CH3C(CH3)NC(CH3)O adsorbed on Cu(111) | rev-vdW-DF2 | ΔZPE_ads 0.02 eV | net charge of the adsorbed species by Bader analysis -0.70 e | work function change upon adsorption at one adsorbate per 0.9 nm² -0.95 eV | largest harmonic frequency of the adsorbed species 3079 cm⁻¹
cyclo[CH2CH2CH2CH2CH2] adsorbed on δ-phase Ni2Si(100) with Ni termination (axes b < a < c) | rev-vdW-DF2 | ΔZPE_ads -0.05 eV | net charge of the adsorbed species by Bader analysis 0.03 e | work function change upon adsorption at one adsorbate per 1.05 nm² -0.63 eV | largest harmonic frequency of the adsorbed species 3006 cm⁻¹
MoCp(CO)2(NO) adsorbed on Mo(111) | rev-vdW-DF2 | ΔZPE_ads -0.14 eV | net charge of the adsorbed species by Bader analysis -2.83 e | work function change upon adsorption at one adsorbate per 1.55 nm² 0.02 eV | largest harmonic frequency of the adsorbed species 3175 cm⁻¹
CH3Cl on the Si-terminated PtSi(011) surface (axes b < a < c) | rev-vdW-DF2 | ΔZPE_ads 0.02 eV | net charge of the adsorbed species by Bader analysis 0.06 e | work function change upon adsorption at one adsorbate per 1.58 nm² -0.49 eV | largest harmonic frequency of the adsorbed species 3094 cm⁻¹